Simulation summary

## Sc2Mn2CSi2 [C2/m], ferromagnetic
DFT-PBEsol results
formation energy: -0.70 eV atom⁻¹

## U2Pt2In [P4/mbm]
DFT (LDA) results
remark: not the ground state
formation energy: -0.36 eV atom⁻¹

## Fe4CoSn4 [I4/m]
DFT-PBEsol results
formation energy: 0.08 eV atom⁻¹

## CsSbN2 [Fd-3m]
PET-OMat-S (machine-learned potential) results
formation energy: 0.40 eV atom⁻¹

## Cs3RbPd2H4 [Amm2]
DFT (r2SCAN) results
formation energy: -0.31 eV atom⁻¹

## Ta2Sn3Te10 [P-3m1]
LAK results
remark: doubtful: it includes the strain energy of another functional's geometry
formation energy: -0.06 eV atom⁻¹

## Pb2HgZnSe4 [Pmmm]
DFT-PBEsol results
formation energy: -0.32 eV atom⁻¹

## Ca4CuO5 [I4/m]
DFT (LDA) results
remark: doubtful: it includes the strain energy of another functional's geometry
formation energy: -2.86 eV atom⁻¹

## Mg3CdHf4Au6 [Pm]
DFT (r2SCAN) results
formation energy: -0.40 eV atom⁻¹

## GaAlBAs3 [Cm]
DFT (LDA) results
formation energy: -0.15 eV atom⁻¹

## Rh2Ag [P-3m1]
RPA@PBEsol results
remark: doubtful: it includes the strain energy of another functional's geometry
formation energy: 0.17 eV atom⁻¹

## NiInSn [F-43m]
DFT (r2SCAN) results
formation energy: -0.21 eV atom⁻¹

## NaCaLuH6 [P-6]
DFT-PBEsol results
formation energy: -0.56 eV atom⁻¹

## Sn4PbTe5 [I4/m]
hybrid DFT (HSE06) results
remark: doubtful: it includes the strain energy of another functional's geometry
formation energy: -0.30 eV atom⁻¹

## MgCdSn2Sb4 [I-4]
DFT (r2SCAN) results
formation energy: -0.15 eV atom⁻¹

## Co2Te [Cmcm]
rVV10 results
formation energy: 0.01 eV atom⁻¹

## Cd6Mg2Se5Te3 [P3m1]
PET-OMAD-S (machine-learned potential) results
formation energy: -0.62 eV atom⁻¹

## GeMnSe4 [C2/m]
DFT-PBEsol results
remark: doubtful: it includes the strain energy of another functional's geometry
formation energy: -0.33 eV atom⁻¹

## Ca2MgS3 [P-3m1]
MACE-MPA-0 (machine-learned potential) results
formation energy: -1.90 eV atom⁻¹

## Mn4FeGe [Cmmm]
MACE-MPA-0 (machine-learned potential) results
formation energy: -0.08 eV atom⁻¹

## Pd7AuAl8 [Cm]
DFT-PBEsol results
formation energy: -0.70 eV atom⁻¹

## Ti3Ru2Mg3 [P-62m]
DFT (r2SCAN) results
formation energy: -0.22 eV atom⁻¹

## Zr3C2 [P4/mbm]
MACE-MPA-0 (machine-learned potential) results
formation energy: -0.19 eV atom⁻¹

## W2Cu5Pt7Au2 [I-42m]
PET-OMat-S (machine-learned potential) results
formation energy: -0.07 eV atom⁻¹